Calculated properties

Compound	Case	Method	Remark	Result
non-crystalline In–Ga–Zn oxide with [In]:[Ga]:[Zn] = 2:1:3	Ga atom (bonded to 5 O; 2.79 Å from the defect) at an O vacancy (charge 0; the missing O was bonded to 1 In, 1 Ga and 2 Zn; nearest metals Ga at 1.7 Å, In at 1.9 Å, Zn at 2.0 Å, Zn at 2.6 Å and Ga at 2.8 Å)	DFT-r2SCAN	such values missed their lab check; a learned potential made the glass; it may ionize in a larger cell	⁷¹Ga QCC (C_Q) 15.2 MHz; electric field gradient asymmetry parameter 0.23
amorphous InGaZnO4 (cooled at 270 K/ps)	Ga atom (neighbours O at 1.80, 1.81, 1.87 and 1.88 Å; nearest metal Zn at 2.91 Å; 2.34 Å from the defect) at interstitial H (charge +1; as a hydroxyl; nearest metals Ga at 2.3 Å, Ga at 2.7 Å, Zn at 2.7 Å, In at 2.8 Å and Zn at 3.0 Å)	LAK on r2SCAN geometries	such values missed their lab check; a learned potential made the glass	⁷¹Ga QCC (C_Q) -10.3 MHz; electric field gradient asymmetry parameter 0.52
amorphous Ga2O3	Ga atom (bonded to 5 O; to 4 O without the defect; 3.18 Å from the defect) at interstitial H (charge +1; as a hydroxyl; nearest metals Ga at 2.3 Å, Ga at 2.6 Å, Ga at 2.7 Å, Ga at 2.8 Å and Ga at 2.9 Å)	HSE06 on r2SCAN geometries	such values missed their lab check; a learned potential made the glass; includes a lasting rearrangement of the glass	⁷¹Ga QCC (C_Q) 22.8 MHz
non-crystalline In–Ga–Zn oxide with [In]:[Ga]:[Zn] = 1:1:2	Ga atom (bonded to 4 O; 3.62 Å from the defect) at interstitial H (charge +1; as a hydroxyl; nearest metals Ga at 2.4 Å, Zn at 2.5 Å, Ga at 3.2 Å, In at 3.3 Å and In at 3.6 Å)	DFT-r2SCAN	such values missed their lab check; a learned potential made the glass	⁷¹Ga QCC (C_Q) -13.4 MHz; electric field gradient asymmetry parameter 0.56
amorphous In-Ga-Zn oxide (In:Ga:Zn = 1:3:6)	Ga atom (bonded to 4 O; 3.72 Å from the defect) at an O vacancy holding two H (charge 0; as two H on metals; the missing O was bonded to 1 In, 1 Ga and 1 Zn; nearest metals Ga at 2.2 Å, Zn at 2.2 Å, In at 2.3 Å, Zn at 3.3 Å and Zn at 3.5 Å)	LAK on r2SCAN geometries	such values missed their lab check; a learned potential made the glass	⁷¹Ga QCC (C_Q) -17.3 MHz
amorphous Ga-Zn oxide (Ga:Zn = 1:2)	Ga atom (bonded to 4 O at 1.82 to 1.90 Å), defect-free, quenched sample 1	r2SCAN with semicore states	such values missed their lab check; a learned potential made the glass	⁷¹Ga QCC (C_Q) -10.8 MHz
non-crystalline In–Ga–Zn oxide with [In]:[Ga]:[Zn] = 2:1:1	Ga atom (bonded to 4 O; 2.74 Å from the defect) at an O vacancy holding one H (charge +1; as H on metal; the missing O was bonded to 1 In and 2 Ga; nearest metals In at 1.9 Å, Ga at 2.4 Å, Ga at 2.7 Å, Zn at 3.2 Å and Zn at 3.3 Å)	HSE06 on r2SCAN geometries	such values missed their lab check; a learned potential made the glass; the sign means little, as η is near 1	⁷¹Ga QCC (C_Q) 19.5 MHz
non-crystalline In–Ga–Zn oxide with [In]:[Ga]:[Zn] = 1:3:2	Ga atom (bonded to 4 O at 1.84 to 1.87 Å), quenched structure 1, no defects	HSE06 on r2SCAN geometries	such values missed their lab check; a learned potential made the glass; the sign means little, as η is near 1	⁷¹Ga QCC (C_Q) 17.7 MHz
amorphous In-Ga-Zn oxide (In:Ga:Zn = 1:4:1)	Ga atom (bonded to 4 O; 3.24 Å from the defect) at interstitial H (charge -1; as H on metal; nearest metals Ga at 1.6 Å, Ga at 1.7 Å, Ga at 2.9 Å, Ga at 3.1 Å and Ga at 3.2 Å)	DFT-r2SCAN	such values missed their lab check; a learned potential made the glass; usually not the lowest form at this charge	⁷¹Ga QCC (C_Q) 19.4 MHz; electric field gradient asymmetry parameter 0.27
amorphous In-Ga-Zn oxide (In:Ga:Zn = 4:2:3)	Ga atom (bonded to 5 O at 1.86 to 2.07 Å), defect-free, quenched sample 2	LAK on r2SCAN geometries	such values missed their lab check; a learned potential made the glass	⁷¹Ga QCC (C_Q) -10.9 MHz
non-crystalline In–Ga–Zn oxide with [In]:[Ga]:[Zn] = 1:2:1	Ga atom (bonded to 4 O; 3.84 Å from the defect) at an O vacancy holding one H (charge -1; as H on metal; the missing O was bonded to 1 In and 2 Ga; nearest metals In at 1.6 Å, Ga at 1.7 Å, Ga at 2.0 Å, Zn at 3.4 Å and In at 3.8 Å)	HSE06 on r2SCAN geometries	such values missed their lab check; a learned potential made the glass; metals trap two of the electrons, and in HSE06 such forms are almost never as stable as charge +1	⁷¹Ga QCC (C_Q) 19.6 MHz
non-crystalline In-Ga oxide of metal composition In:Ga = 1:2	Ga atom (bonded to 6 O; 3.91 Å from the defect) at an O vacancy holding one H (charge -1; as H on metal; the missing O was bonded to 1 In and 3 Ga; nearest metals In at 2.0 Å, Ga at 2.1 Å, Ga at 2.2 Å, Ga at 2.4 Å and Ga at 3.2 Å)	LAK on r2SCAN geometries	such values missed their lab check; a learned potential made the glass; metals trap two of the electrons, and in HSE06 such forms are almost never as stable as charge +1	⁷¹Ga QCC (C_Q) 28.6 MHz
non-crystalline In–Ga–Zn oxide with [In]:[Ga]:[Zn] = 1:1:4	Ga atom (bonded to 4 O; 3.48 Å from the defect) at interstitial H (charge -1; as a hydroxyl; nearest metals In at 2.4 Å, Zn at 2.5 Å, In at 2.6 Å, Zn at 2.6 Å and Ga at 3.5 Å)	HSE06 on r2SCAN geometries	such values missed their lab check; a learned potential made the glass; it may ionize in a larger cell; metals trap two of the electrons, and in HSE06 such forms are almost never as stable as charge +1; the sign means little, as η is near 1	⁷¹Ga QCC (C_Q) -17.7 MHz
non-crystalline In–Ga–Zn oxide with [In]:[Ga]:[Zn] = 3:1:1	Ga atom (bonded to 4 O at 1.85 to 1.89 Å), quenched structure 4, no defects	HSE06 on r2SCAN geometries	such values missed their lab check; a learned potential made the glass	⁷¹Ga QCC (C_Q) 28.4 MHz
non-crystalline In–Ga–Zn oxide with [In]:[Ga]:[Zn] = 2:2:1	Ga atom (bonded to 4 O at 1.84 to 1.87 Å) (the lower in coupling of 2 such), quenched structure 8, no defects	HSE06 on r2SCAN geometries	such values missed their lab check; a learned potential made the glass	⁷¹Ga QCC (C_Q) 6.5 MHz
non-crystalline In-Ga oxide of metal composition In:Ga = 3:1	Ga atom (bonded to 4 O; 3.71 Å from the defect) at interstitial H (charge -1; as H on metal; nearest metals In at 1.8 Å, In at 1.9 Å, Ga at 2.8 Å, Ga at 3.0 Å and Ga at 3.7 Å)	DFT-r2SCAN	such values missed their lab check; a learned potential made the glass; usually not the lowest form at this charge	⁷¹Ga QCC (C_Q) 15.8 MHz; electric field gradient asymmetry parameter 0.61
non-crystalline In–Ga–Zn oxide with [In]:[Ga]:[Zn] = 3:1:2	Ga atom (bonded to 4 O at 1.83 to 1.89 Å) (the higher in coupling of 2 such), quenched structure 5, no defects	HSE06 on r2SCAN geometries	such values missed their lab check; a learned potential made the glass	⁷¹Ga QCC (C_Q) 24.6 MHz
non-crystalline In-Ga oxide of metal composition In:Ga = 1:5	Ga atom (bonded to 4 O; 3.86 Å from the defect) at an O vacancy (charge +2; the missing O was bonded to 3 Ga; nearest metals Ga at 2.0 Å, Ga at 2.2 Å, Ga at 2.3 Å, Ga at 3.2 Å and Ga at 3.9 Å)	HSE06 on r2SCAN geometries	such values missed their lab check; a learned potential made the glass	⁷¹Ga QCC (C_Q) -18.9 MHz
non-crystalline In–Ga–Zn oxide with [In]:[Ga]:[Zn] = 10:1:1	Ga atom (bonded to 5 O; 3.67 Å from the defect) at interstitial H (charge -1; as H on metal; nearest metals Zn at 1.8 Å, In at 2.0 Å, In at 2.1 Å, Zn at 3.2 Å and In at 3.3 Å)	DFT-r2SCAN	such values missed their lab check; a learned potential made the glass; usually not the lowest form at this charge	⁷¹Ga QCC (C_Q) 6.9 MHz; electric field gradient asymmetry parameter 0.10
amorphous Ga-Zn oxide (Ga:Zn = 1:1)	Ga atom (bonded to 4 O; 3.73 Å from the defect) at an O vacancy holding one H (charge -1; as H on metal; the missing O was bonded to 2 Ga and 1 Zn; nearest metals Ga at 1.9 Å, Zn at 1.9 Å, Ga at 2.4 Å, Zn at 3.2 Å and Ga at 3.3 Å)	DFT-r2SCAN	such values missed their lab check; a learned potential made the glass; metals trap two of the electrons, and in HSE06 such forms are almost never as stable as charge +1	⁷¹Ga QCC (C_Q) 15.3 MHz; electric field gradient asymmetry parameter 0.48
non-crystalline Ga-Zn oxide of metal composition Ga:Zn = 5:1	Ga atom (bonded to 4 O; 3.52 Å from the defect) at interstitial H (charge +1; as a hydroxyl; nearest metals Ga at 2.3 Å, Ga at 2.4 Å, Zn at 2.4 Å, Ga at 2.7 Å and Ga at 2.8 Å)	DFT-r2SCAN	such values missed their lab check; a learned potential made the glass	⁷¹Ga QCC (C_Q) 14.9 MHz; electric field gradient asymmetry parameter 0.55
non-crystalline In-Ga oxide of metal composition In:Ga = 1:1	Ga atom (bonded to 4 O; 2.51 Å from the defect) at interstitial H (charge -1; as H on metal; nearest metals Ga at 1.6 Å, Ga at 2.5 Å, Ga at 2.5 Å, In at 2.9 Å and Ga at 3.2 Å)	DFT-r2SCAN	such values missed their lab check; a learned potential made the glass; usually not the lowest form at this charge	⁷¹Ga QCC (C_Q) -23.4 MHz; electric field gradient asymmetry parameter 0.78